Computed values

B2GP-PLYP-D3(BJ)//ωB97X-D3(BJ) run on gas-phase dissociative electron attachment e⁻ + GaMe(NH2)2 → GaMe(NH2) + NH2⁻ (remark: not checked against measurements) finished: thermochemical threshold energy at 0 K = 3.23 eV
CCSD(T)//ωB97X-D3(BJ) run on the gas-phase dissociative ionization e⁻ + MgH(NEtMe) → MgH + NEtMe⁺ (rearranged) + 2 e⁻ (remark: not checked against measurements) finished: thermochemical threshold energy at 0 K = 8.31 eV
r2SCAN-D4//ωB97X-D3(BJ) run on gas-phase dissociative electron attachment e⁻ + 1-C4H8 → C2H5 + C2H3⁻, parent molecule: 1-butene (remark: not checked against measurements) finished: thermochemical threshold energy at 0 K = 3.39 eV
PBE0-D3(BJ)//ωB97X-D3(BJ) run on the gas-phase dissociative ionization e⁻ + SnMe3(NEt2) → SnMe3 + NEt2⁺ (rearranged) + 2 e⁻ (remark: not checked against measurements) finished: thermochemical threshold energy at 0 K = 7.71 eV
B2GP-PLYP-D3(BJ)//ωB97X-D3(BJ) run on gas-phase ion-pair formation e⁻ + GaCp → Ga⁺ + Cp⁻ + e⁻ (remark: not checked against measurements) finished: thermochemical threshold energy at 0 K = 7.85 eV
r2SCAN-D4//ωB97X-D3(BJ) run on gas-phase dissociative electron attachment e⁻ + GeMe3(O2CH) → GeMe2(O2CH) + CH3⁻ (remark: not checked against measurements) finished: thermochemical threshold energy at 0 K = 3.34 eV
ωB97M-V//ωB97X-D3(BJ) run on gas-phase ion-pair formation e⁻ + Zr(OMe)4(OH2) → Zr(OMe)3(OH2)⁺ + OCH3⁻ + e⁻ (remark: not checked against measurements) finished: thermochemical threshold energy at 0 K = 7.90 eV
PBE0-D3(BJ)//ωB97X-D3(BJ) run on the gas-phase dissociative ionization e⁻ + SiMe2(OMe) → SiMe(OMe) + CH3⁺ + 2 e⁻ (remark: not checked against measurements) finished: thermochemical threshold energy at 0 K = 12.32 eV
B2GP-PLYP-D3(BJ)//ωB97X-D3(BJ) run on gas-phase dissociative ionization e⁻ + Si(CH2SiMe3)Cl3 → SiCl3 + CH2SiMe3⁺ (rearranged) + 2 e⁻ (remark: not checked against measurements) finished: thermochemical threshold energy at 0 K = 10.49 eV
PBE0-D3(BJ)//ωB97X-D3(BJ) run on Cl⁻ + CHFCl⁺ ion-pair channel of gas-phase CHFCl₂ under electron impact (remark: not checked against measurements) finished: thermochemical threshold energy at 0 K = 8.33 eV
ωB97M-V//ωB97X-D3(BJ) run on dissociative electron attachment to gas-phase SiHF₂ yielding H⁻ and SiF₂ (remark: not checked against measurements) finished: thermochemical threshold energy at 0 K = 0.79 eV
ωB97M-V//ωB97X-D3(BJ) run on gas-phase EI fragmentation GaClI₂ + e⁻ → [GaClI]⁺ + I + 2e⁻ (remark: not checked against measurements) finished: thermochemical threshold energy at 0 K = 10.47 eV
PBE0-D3(BJ)//ωB97X-D3(BJ) run on gas-phase dissociative ionization e⁻ + iPrCp → C5H4⁺ (SMILES [C]1C=CC=C1) + iPr + 2 e⁻, parent molecule: isopropylcyclopentadienyl radical (remark: not checked against measurements) finished: thermochemical threshold energy at 0 K = 12.71 eV
ωB97M-V//ωB97X-D3(BJ) run on gas-phase ion-pair formation e⁻ + Hf(MeCp)(NMe2)3 → Hf(NMe2)3⁺ + MeCp⁻ + e⁻ (remark: not checked against measurements) finished: thermochemical threshold energy at 0 K = 8.05 eV
B2GP-PLYP-D3(BJ)//ωB97X-D3(BJ) run on gas-phase dissociative ionization e⁻ + YH(OEt)2 → Y(OEt)2 + H⁺ + 2 e⁻ (remark: not checked against measurements) finished: thermochemical threshold energy at 0 K = 16.37 eV
PBE0-D3(BJ)//ωB97X-D3(BJ) run on dissociative attachment process e + IrOCl₄ → Cl + IrOCl₃⁻ in the gas phase (remark: not checked against measurements; a ground state's spin is unsure) finished: thermochemical threshold energy at 0 K = -2.16 eV
r2SCAN-D4//ωB97X-D3(BJ) run on PF₃⁺ + Mo(PF₃)₃ + 2e⁻ fragmentation channel of gas-phase Mo(PF₃)₄ under electron impact (remark: not checked against measurements) finished: thermochemical threshold energy at 0 K = 12.59 eV
PBE0-D3(BJ)//ωB97X-D3(BJ) run on e + SiH₂(AsH₃) → AsH₃ + SiH₂+ + 2e (dissociative ionization, gas phase) (remark: not checked against measurements) finished: thermochemical threshold energy at 0 K = 9.91 eV
ωB97M-V//ωB97X-D3(BJ) run on gas-phase dissociative electron attachment e⁻ + AlMeCl → AlMe + Cl⁻ (remark: not checked against measurements) finished: thermochemical threshold energy at 0 K = -0.08 eV
ωB97M-V//ωB97X-D3(BJ) run on the gas-phase dissociative ionization e⁻ + HfF4(PH3) → HfF3(PH3) + F⁺ + 2 e⁻ (remark: not checked against measurements) finished: thermochemical threshold energy at 0 K = 24.43 eV
r2SCAN-D4//ωB97X-D3(BJ) run on gas-phase dissociative ionization e⁻ + TiCpCl → TiCp + Cl⁺ + 2 e⁻ (remark: not checked against measurements; a ground state's spin is unsure) finished: thermochemical threshold energy at 0 K = 18.55 eV
CCSD(T)//ωB97X-D3(BJ) run on the gas-phase dissociative electron attachment e⁻ + ZnClI → ZnCl⁻ + I (remark: not checked against measurements) finished: thermochemical threshold energy at 0 K = 1.14 eV
B2GP-PLYP-D3(BJ)//ωB97X-D3(BJ) run on gas-phase ion-pair formation e⁻ + Si(vinyl)Cl3 → SiCl3⁻ + C2H3⁺ + e⁻ (remark: not checked against measurements) finished: thermochemical threshold energy at 0 K = 10.01 eV
B2GP-PLYP-D3(BJ)//ωB97X-D3(BJ) run on gas-phase dissociative ionization e⁻ + RhMeF → RhMe⁺ + F + 2 e⁻ (remark: not checked against measurements; spin-contaminated) finished: thermochemical threshold energy at 0 K = 11.78 eV
B2GP-PLYP-D3(BJ)//ωB97X-D3(BJ) run on the gas-phase dissociative electron attachment e⁻ + GaCl2 → GaCl + Cl⁻ (remark: not checked against measurements) finished: thermochemical threshold energy at 0 K = -1.50 eV
PBE0-D3(BJ)//ωB97X-D3(BJ) run on dissociative attachment process e + IrH(PF₃)₄ → H + Ir(PF₃)₄⁻ in the gas phase (remark: not checked against measurements) finished: thermochemical threshold energy at 0 K = -0.43 eV
PBE0-D3(BJ)//ωB97X-D3(BJ) run on gas-phase dissociative electron attachment e⁻ + ZrCpBr → ZrBr⁻ + Cp (remark: not checked against measurements) finished: thermochemical threshold energy at 0 K = 3.94 eV
r2SCAN-D4//ωB97X-D3(BJ) run on gas-phase dissociative ionization e⁻ + Ru(acac)3 → Ru(acac)2 + acac⁺ (rearranged) + 2 e⁻, acac: acetylacetonato (remark: not checked against measurements) finished: thermochemical threshold energy at 0 K = 11.80 eV
B2GP-PLYP-D3(BJ)//ωB97X-D3(BJ) run on gas-phase dissociative ionization e⁻ + GeMeI → GeI⁺ + CH3 + 2 e⁻ (remark: not checked against measurements) finished: thermochemical threshold energy at 0 K = 9.72 eV
ωB97M-V//ωB97X-D3(BJ) run on dissociative electron attachment to gas-phase RuH₂F₂ yielding H⁻ and RuHF₂ (remark: not checked against measurements) finished: thermochemical threshold energy at 0 K = 1.61 eV
B2GP-PLYP-D3(BJ)//ωB97X-D3(BJ) run on gas-phase dissociative ionization e⁻ + Me2O → OCH3⁺ (rearranged) + CH3 + 2 e⁻, parent molecule: dimethyl ether (remark: this method's mean absolute error is over its lab check's limit) finished: thermochemical threshold energy at 0 K = 10.62 eV
ωB97M-V//ωB97X-D3(BJ) run on gas-phase ion-pair formation e⁻ + CrO2HEt → Cr(O)HEt⁺ (rearranged) + O⁻ + e⁻ (remark: not checked against measurements; unsure, as CCSD(T) disagrees; the double hybrid and the other functionals disagree) finished: thermochemical threshold energy at 0 K = 9.52 eV